Computed values

Calculations on As(O) in bixbyite indium sesquioxide in Ia-3 (charge +2, spin 1/2, about C1 symmetry, nucleus: In with 4 O at 2.06 to 2.17 Å and 1 As at 2.43 Å, 2.43 Å from the atom with the most spin) with r2SCAN on HSE06 geometries (remark: this charge is never the stable one; the isotropic part lacks core polarization) yield a ¹¹⁵In isotropic hyperfine constant of -93.4 MHz and a b(¹¹⁵In) (A∥ = a + 2b) of 3.97 MHz. Calculations on Ga on P's site in zinc-blende InP in F-43m (charge 0, spin 1, about C3v symmetry, nucleus: In with 4 P at 2.56 Å, 6.46 Å from the atom with the most spin, mean of 6 alike) with DD-PBE0 on HSE06 geometries (remark: the ground state is unsure; the isotropic part lacks core polarization) yield a ¹¹⁵In isotropic hyperfine constant of 19.8 MHz and a b(¹¹⁵In) (A∥ = a + 2b) of 3.81 MHz.